DFT results

formula; symmetry; system; functional; result
Mn2Mo3Pt2Ni3; P4/mmm; -2% biaxial strain in the (110) plane; PBEsol; "unit cell dimension a 2.682 Å; lattice parameter c 18.07 Å; mass density 12.33 g/cc; average nearest-neighbor distance 2.537 Å; minimum first-shell distance around Mo 2.560 Å; d_max from Mo to its first coordination shell 2.780 Å"
WTa2S4Se2; P-6m2; -; r2SCAN+D3(BJ); "unit cell dimension a 3.315 Å; lattice parameter c 19.21 Å; mass density 7.558 g/cc; average nearest-neighbor distance 2.487 Å"
WCo5; Cmmm; (001)-plane biaxial strain: -1.2%; PBEsol; "unit cell dimension a 3.485 Å; b 10.38 Å; lattice parameter c 3.577 Å; mass density 12.28 g/cc; average nearest-neighbor distance 2.428 Å; minimum first-shell distance around Co 2.387 Å"
NbMoCo10; P312; at 1.5 GPa; r2SCAN; "unit cell dimension a 4.390 Å; lattice parameter c 8.263 Å; mass density 9.370 g/cc; average nearest-neighbor distance 2.490 Å; ⟨d_NN⟩ (Mo site, 12-fold coordination) 2.528 Å"